Calculated properties

- PdNiGe2 (P21/m): HSE DOS within ~0.2 eV of E<sub>F</sub> 0.263 states/eV per atom
- CrRh<sub>2</sub>Te<sub>4</sub> (C2/m), biaxially strained by -1% in the (100) plane: r²SCAN computed band gap E<sub>g</sub> 0.00 eV
- ilmenite cadmium metastannate (R-3), [1-100] axis strained uniaxially by +2.4%: HSE electron effective mass 0.22 m₀
- BaCaTi2O6 (Pmm2): evGW0@r2SCAN computed band gap E<sub>g</sub> 4.41 eV
- AsOF (Cc), +3% biaxial strain in the (100) plane, other dimensions held: DD-r2SCANH computed minimum direct energy gap 7.632 eV
- cadmium germanium diphosphide chalcopyrite, ordered I-42d structure: GGA-PBEsol computed band gap E<sub>g</sub> 0.80 eV; vs experimental value: CdGeP2 (chalcopyrite, I-42d): band gap = 1.72 eV (300 K, direct, undoped)
- Fe3Ir2PdNi6 (Pmm2), on the lattice of Fe3Co2PdNi6: HSE computed band gap E<sub>g</sub> 0.00 eV
- hexagonal trinickel nitride, [1-100] axis strained uniaxially by -0.5%: r2SCAN+rVV10 DOS within ~0.2 eV of E<sub>F</sub> 0.568 states/eV per atom